First-principles data

According to DFT-PBEsol, BaPb₂SrHF₇ [No. 38] has an energy of mixing from Sr3BaHF7 and Pb3BaHF7 in the Amm2 structure of -14.84 meV/atom.